La2GaN3 in C2/c (temperature: 300) was studied in r2SCAN meta-GGA, where its lattice thermal conductivity in its best direction at 300 K by the Boltzmann equation in r2SCAN equals 2.86 W/(m K), its mean lattice thermal conductivity with one isotope of each element at 300 K by the Boltzmann equation in r2SCAN equals 2.71 W/(m K), its share of the heat-carrying phonons' scattering that is by four-phonon collisions at 300 K by the Boltzmann equation in r2SCAN equals 8.6 %, its free path beyond which half of the heat is carried at 300 K by the Boltzmann equation in r2SCAN equals 30.9 nm, its lattice thermal conductivity along a at 300 K by the Boltzmann equation in r2SCAN equals 2.72 W/(m K) and its lattice thermal conductivity along b at 300 K by the Boltzmann equation in r2SCAN equals 2.60 W/(m K).